Crystal & Symmetry & Case & Theory & Density [g/cm³] & Mean distance to the nearest neighbour [Å] \\
\hline
MgZnO2 & Pmm2 & P-4m2 order & r²SCAN & 4.276 & 1.967 \\